Calculated properties

| compound | symmetry | system | method | remark | result |
|---|---|---|---|---|---|
| c-indium sesquioxide | - | hydrogen in an interstitial position next to an oxygen interstitial (H_{i}–O_{i}), charge -1, C3 symmetry, local vibrational mode: the 2nd highest of 5, a bend or wag of H across its bond to O, 2-fold degenerate | DFT (r2SCAN) | - | isotope shift of the harmonic wavenumber (¹⁸O in place of ¹⁶O at the defect's O) -1.3 cm-1 |
| reaction RhF6(g) → RhF5(g) + F(g) | - | - | ωB97M-V//ωB97X-D3(BJ) | not checked against measurements; far from the other functionals | bond dissociation energy at 0 K 1.60 eV |
| amorphous indium gallium zinc oxide with an atomic ratio of In:Ga:Zn = 2:1:1 | - | O atom (bonded to 2 In and 1 Ga; 3.12 Å from the defect) at an O vacancy (charge 0; the missing O was bonded to 3 In and 1 Ga; nearest metals In at 1.8 Å, Ga at 1.9 Å, In at 2.6 Å, In at 3.4 Å and In at 3.6 Å) | LAK on r2SCAN geometries | such values missed their lab check; a learned potential made the glass | quadrupole coupling C_Q of ¹⁷O 4.16 MHz |
| a-InGaO (In:Ga = 1:1) | - | O atom (bonded to 2 In and 2 Ga; 3.30 Å from the defect) at an O vacancy (charge 0; the missing O was bonded to 1 In and 2 Ga; nearest metals Ga at 1.4 Å, Ga at 1.6 Å, In at 2.6 Å, In at 3.8 Å and In at 3.9 Å) | LAK on r2SCAN geometries | such values missed their lab check; a learned potential made the glass | quadrupole coupling C_Q of ¹⁷O -2.96 MHz |
| borophosphosilicate glass with three B and two P to 14 Si (modelled as Si28B6P4O75) | - | reaction B-O + H2 → B-H + H-O of one molecule with one B-O bond, at one 1.37 Å bond picked for a low transition state, with the attacked B bonded to 3 O, and the leaving O to 1 B and 1 Si at an angle of 129° to the bond, before the molecule comes | r2SCAN+rVV10 | the glass is a bond-switching model | Bader charge of the attacked B 2.43 e; Bader charge of the leaving O -1.61 e |
| a (001) superlattice of rutile TiO2 and SnO2 | - | 5 and 1 cation planes in turn, stress-free, space group Cmcm, the ideal rutile cell's axes a ≤ b, single domain at 0 K and fixed strain | r2SCAN+rVV10 with PBEsol's Born charges and ε∞ | this method missed its lab check; the rutile cell can't hold a distortion that may lower it; undoped rutile TiO2 comes out much too soft | permittivity between fields of ±1 MV/cm (normal to the layers) 183; polarization induced by 1 MV/cm (normal to the layers) 16.07 μC/cm²; energy density stored at 1 MV/cm (normal to the layers) 6.81 J/cm³ |
| amorphous Si3N4 with 4.3 NH2 and 4.3 NH per nm² | - | reaction Mo(CO)6 → Mo(CO)5* + CO at a full inhibitor layer of butanoic acid (bound by nPrCOOH + NH2* → C4H7O2* + NH3; 4.3 per nm²), less one molecule per cell,, 1.16 nm² cell | rev-vdW-DF2//r2SCAN+rVV10 | not checked against measurements; an unconfirmed saddle; its edge-sharing tetrahedra may be unusually reactive; one patch of a glass that a learned potential made; the slab has a lower form | transition-state energy (relative to the separated reactants) 1.30 eV; activation barrier (from the adsorbed state) 1.84 eV; shift of the transition-state energy by the inhibitor (inhibited less uninhibited surface, each at its best site) 0.63 eV |
| monoclinic hafnium dioxide | P21/c | niobium-for-hafnium substitution next to an oxygen monovacancy (Nb_{Hf}–V_{O}), O site, CN = 3 (Hf), d_avg = 2.08 Å, M = 0 μB (q = +3), 1 μB (q = +2) | hybrid DFT (HSE06) | the pair isn't bound at some charges; such values missed their lab check | emission width at 0 K (electron capture at charge +3) 0.52 eV |
| the gas-phase dissociation GaMeCl⁺ → GaMe + Cl⁺ | - | - | ωB97M-V//ωB97X-D3(BJ) | not checked against measurements | dissociation energy at 0 K 8.92 eV |
| α-gallia | R-3c | copper-for-gallium substitution (Cu_{Ga}) | DD-RSH-CAM | less sure for a partly filled d or f shell; the carriers may be the host's own; a charge may not be stable; the host's gap may be too wide; this method missed its lab check | transition level above valence band (+2/+1) 1.23 eV; transition level below conduction band (+2/+1) 4.67 eV |
| reaction H2* + O* → OH* + H* on Mo/N-terminated β-Mo2N(001) | - | - | harmonic transition-state theory on RPBE//rev-vdW-DF2 | - | log10 of the forward rate constant in s⁻¹ (200 °C, per site at unit coverages) 7.4; log10 of the forward rate constant in s⁻¹ (300 °C, per site at unit coverages) 8.3; log10 of the forward rate constant in s⁻¹ (400 °C, per site at unit coverages) 9.0; log10 of the backward rate constant in s⁻¹ (300 °C, per site at unit coverages) 8.1 |
| first intermediate in the aqueous cleavage of the Si-N bond of Si(OSiH3)2(NH2)-NHSiH3 (a cluster model of silicon oxynitride) by water | - | 3 further explicit waters, in pure water, associative path; at this point: adduct | ωB97M-V/SMD//B3LYP-D4 | - | Si-N Wiberg bond order (bond to the leaving group) 0.72; intrinsic atomic orbital charge on the central Si 1.80 e; intrinsic atomic orbital charge on the leaving N -1.17 e |
| anatase TiO2 with 1 Ca for Ti and 2 interstitial H in 16 formula units | - | lowest arrangement found, stress-free, space group C2 | r2SCAN+rVV10 | not checked against measurements | shortest lattice constant 3.790 Å; middle lattice constant 3.790 Å; longest lattice constant 9.780 Å; volume per formula unit 35.12 Å³; largest displacement from an ideal site 0.62 Å |
| Pca2_1 Hf0.5Zr0.5O2 (100) slab in vacuum (6 cation layers) | - | polar axis [001], Hf planes alternating with Zr planes, O → 2 F substitution at a coverage of 2 per 26 Å² on each surface | r2SCAN+rVV10 | not checked against measurements | surface energy (mean of both faces, relative to the crystal and free HF and H2O at 0 K) -1.09 J/m²; energy relative to the bulk monoclinic (P21/c) phase and free HF and H2O at 0 K -250.3 meV per cation; energy of the crystal that it was cut from relative to the bulk monoclinic (P21/c) phase 38.7 meV per cation; energy change from the bare film (per O replaced by 2 F, taking up HF and giving off H2O, negative if favorable) -2.358 eV; vacuum level at the polarization's positive face minus that at its negative face -0.11 eV; change in ionisation energy from the bare film (from the bulk band edge, mean of both faces) 1.53 eV |
| a-SiO2 (1 OH per 6 Si, Si36O75H6 supercell) | - | one HF molecule, at the transition state in the bottleneck of one simulation cell, within a ring of 11 Si and 11 O, centered 1.67 Å from the nearest atom of the unperturbed glass, shortest contact H···O 1.47 Å | r2SCAN+rVV10 | the glass is a bond-switching model | harmonic wavenumber of the guest with the glass held still (highest mode) 2680 cm-1; harmonic wavenumber of the guest with the glass held still (2nd highest mode) 1110 cm-1; harmonic wavenumber of the guest with the glass held still (3rd highest mode) 940 cm-1; harmonic wavenumber of the guest with the glass held still (4th highest mode) 360 cm-1; harmonic wavenumber of the guest with the glass held still (5th highest mode) 270 cm-1 |
| diamond cubic silicon | - | substitutional nitrogen (N_{Si}), charge +1, atom: N with 4 Si at 2.02 to 2.03 Å, part of the defect | HSE06 ΔSCF on r2SCAN geometries | such values missed their lab check; one k-point can split like atoms by about 0.3 eV | core-level N 1s binding-energy shift (relative to N on Si's site at charge -1) 2.26 eV |